First-principles data

[GGA-PBE] GeMg2Se3 (space group P-3m1), (11-20) surface, 3.9 Å film: EA = 3.57 eV
[GGA-PBEsol] HfZrSi2S2 (space group Imma): incompressibility = 143 GPa
[PBE+D3] monoclinic gallium oxide (100) surface, film thickness 6.0 Å: ionisation energy = 7.08 eV
[GGA-PBE] TaNbC2 (11-20) surface (space group R-3m), film thickness 7.9 Å: surface energy γ = 3.23 J m⁻²
[GGA-PBEsol] MgZnO2 (space group P3m1), (11-20) surface, 8.2 Å film: calculated bandgap energy = 2.14 eV [experiment: Mg0.5Zn0.5O (alloy): band gap = 4.5 eV (film, metastable solid solution)]
[B3LYP] SnSe2O6 (space group P2_1/c): calculated bandgap energy = 5.08 eV
[GGA-PBE] Pd8SnPb3Ge4 (space group Cm): heat of formation = -0.34 eV/atom
[GGA-PBE] TeO3 (tellurium trioxide) (space group Pnma), (100) face, film thickness 13.2 Å: surface energy γ = 1.12 J m⁻²
[PET-MAD-S 1.6 (machine-learned potential)] Ru3RhAl4 (space group Im-3m): Hill-averaged shear modulus GH = 114.6 GPa, aggregate Young's modulus Y (VRH) = 288.7 GPa, maximum zone-centre vibrational frequency of the computational cell = 356.2 1/cm, RhAl–RuAl mixing energy (Pm-3m endmembers as reference) = -30.50 meV atom⁻¹, ν (Hill average) = 0.260, polycrystalline longitudinal elastic wave velocity vl = 6.620 km s⁻¹
[PBE+D3(BJ)] TaSnS3Se (space group Pm), ultrathin sheet, layer number N = 1: heat of formation = -0.62 eV/atom
[PBE+D3(BJ)] VF4 (vanadium tetrafluoride) (space group P2_1/c), ultrathin sheet, layer number N = 1: maximum site-projected spin moment = 0.977 μB
[optB86b-vdW] Ti3MoSi4 (space group Pmmm), neutral Ti vacancy (V_Ti) (site 1 of 3), -1.5% biaxial strain in the (010) plane of the ordered structure, 32-atom supercell, referenced to the pure elements (remark: doubtful: it includes the strain energy of another functional's geometry): defect formation energy = 1.42 eV
[GGA-PBE] LiAgBa2F6 (space group Fm-3m): calculated bandgap energy = 2.67 eV
[GGA-PBE] HfTiO4 (hafnium titanate) (space group Pmma), (100) face, film thickness 7.8 Å: calculated bandgap energy = 2.37 eV [experiment: HfTiO4 (orthorhombic, Pbcn): optical gap = 3.42 eV (film, annealed, indirect allowed transition, XPS Hf:Ti 0.38:0.62, optical absorption)]
[r2SCAN+SOC] TaNbW2S4Se4 (space group P-6m2) (remark: doubtful: it includes the strain energy of another functional's geometry): NbWS2Se2–TaWS2Se2 mixing energy (P-6m2 endmembers as reference) = 0.005 meV atom⁻¹
[GGA-PBEsol] Ga2AlAs3 (space group Cm), (010) surface, 18.1 Å film: ionisation energy = 5.05 eV